At the r2SCAN+rVV10 with HSE06 band edges level, CaS(100) grown on PrOCl(001) (remark: 4f levels left out) shows an Ev(film) - Ev(substrate) of 1.90 eV and an Ec(film) - Ec(substrate) of -0.594 eV.
At the r2SCAN+rVV10 with HSE06 band edges level, P-3m1 SnSe2(0001) on Cm ScAl3N4(010) [wurtzite (11-20)] shows an Ev(film) - Ev(substrate) of 0.180 eV and an Ec(film) - Ec(substrate) of -3.59 eV.
At the r2SCAN+rVV10 with HSE06 band edges level, GaSb(110) grown on SnSe(100) (Pnma) shows an Ev(film) - Ev(substrate) of 1.06 eV and an Ec(film) - Ec(substrate) of 0.696 eV.
According to r2SCAN, MnFeCoRh in F-43m has a shear elastic modulus of 102 GPa and an E of 260 GPa.